DFT results

Compound, Symmetry, Theory, Result
YCr5Fe7, Imm2, r2SCAN, saturation magnetization 0.86 T; spin polarization at the Fermi level -21 %
Rb4SrPu3O12, Im-3m, r2SCAN, saturation magnetization 0.21 T